DFT results

Calculations on Ge2SiF8 (C2/m) with r²SCAN+rVV10 yield a density of 3.67 g/cm³.

Calculations on LaInGa (P3m1) with r²SCAN yield an energy of formation of -0.71 eV per atom.